Calculations on a Cl<sub>C</sub> center in cubic diamond (C) (charge -1, spin 1, about C2v symmetry) with r2SCAN on HSE06 geometries (remark: such values missed their lab check; not corrected for spin contamination) yield a zero-field splitting D (spin-spin part only) of 3832 MHz and a size of the zero-field splitting E (spin-spin part only) of 761 MHz.

With DD-PBE0 on HSE06 geometries, we obtain for Cl on C's site next to a vacancy of Si in 4H-SiC (P63mc) (4H polytype, charge +1, spin 1, on the hexagonal site of Si and the quasi-cubic site of C, about Cs symmetry) (remark: such values missed their lab check; not corrected for spin contamination) a zero-field splitting D (spin-spin part only) of 1763 MHz and a size of the zero-field splitting E (spin-spin part only) of 266 MHz.